First-principles data

Task: estimate the r2SCAN on HSE06 geometries result for N_O in alpha-quartz SiO2 in P3221 (charge +1, spin 1, about C1 symmetry, nucleus: O with 2 Si at 1.58 to 1.63 Å, 2.66 Å from the atom with the most spin) (remark: HSE06, which gave the structure, may spread the hole too far; in a test radical the isotropic part was over 25% off the all-electron value).
Answer: isotropic ¹⁷O hyperfine coupling a -4.38 MHz and axial ¹⁷O hyperfine coupling b (A∥ = a + 2b) -3.04 MHz